Computed values

DFT (PBEsol) run on Fe3Ru2Pt4Ni3 [P2/m] (remark: not the ground state) finished: ⟨d⟩ from the Ru site to its 12 NNs = 2.619 Å
DFT (PBEsol) run on Y2PbSi [Amm2], using the Y2SiGe cell parameters finished: S-wave velocity of the polycrystalline material = 2.785 km/s, θ_D^el = 332.9 K
DFT (PBEsol) run on Ti3PtSi4 [Pm], -1.5% uniaxial strain along [001] finished: near-Fermi-level density of states (DOS, window half-width ≈ 0.2 eV) = 0.651 states/eV per atom, total energy per atom referenced to zero strain = 1.088 meV/atom, uniaxial stress (tension positive) = -1.422 GPa
DFT (LDA) run on ZrTiCo2 [Fm-3m], (111) in-plane biaxial strain of -1.6% finished: calculated E_gap = 0.00 eV